Calculated properties

At the optB88-vdW level, RbKCd₂P₂ (space group P3̄m1) (remark: doubtful: it includes the strain energy of another functional's geometry) shows a formation energy from the elements of -0.45 eV atom⁻¹.
At the SevenNet-l3i5 (machine-learned potential) level, MgMo₂Au₃ (space group P4/mmm) shows a formation energy from the elements of 0.05 eV atom⁻¹.
At the DFT-r2SCAN level, Cd₄S₂SeTe (space group R3m) shows a formation energy from the elements of -0.71 eV atom⁻¹.
According to DFT-r2SCAN, BaAuAlGe₂ (space group I4mm) has a formation energy from the elements of -0.51 eV atom⁻¹.
At the DFT-HSE06 level, MgHgZn₂TeSe₃ (space group Cm) shows a formation energy from the elements of -0.79 eV atom⁻¹.
At the DFT-HSE06 level, WP₄ (space group C2/c) shows a formation energy from the elements of -0.31 eV atom⁻¹.
According to MACE-MPA-0 (machine-learned potential), LiBaSrO₆I (space group R3) has a formation energy from the elements of -2.01 eV atom⁻¹.
According to mBEEF, Zr2PdN (space group P63/mmc) has a formation energy from the elements of -1.17 eV atom⁻¹.
According to DFT-r2SCAN, Y₄CuZn₂Al (space group R3̄m) has a formation energy from the elements of -0.37 eV atom⁻¹.
At the SevenNet-l3i5+D3(BJ) (machine-learned potential) level, NaAgTiF6 (space group P312) shows a formation energy from the elements of -2.78 eV atom⁻¹.
According to r²SCAN+D3(BJ), MgZn₂O₃ (space group Immm) (remark: doubtful: it includes the strain energy of another functional's geometry) has a formation energy from the elements of -1.78 eV atom⁻¹.
At the rev-vdW-DF2 level, LaPtP (space group P6̄m2) shows a formation energy from the elements of -1.42 eV atom⁻¹.
At the DFT-r2SCAN level, Cu₂SiTeS₂ (space group Cc) shows a formation energy from the elements of -0.34 eV atom⁻¹.
According to vdW-DF, TiRhBi (space group F4̄3m) has a formation energy from the elements of -0.42 eV atom⁻¹.
According to DFT-HSE06, HgCuSe2 (space group P3m1) has a formation energy from the elements of -0.13 eV atom⁻¹.
At the rev-vdW-DF2 level, SnZn3Te4 (space group P-43m) shows a formation energy from the elements of -0.24 eV atom⁻¹.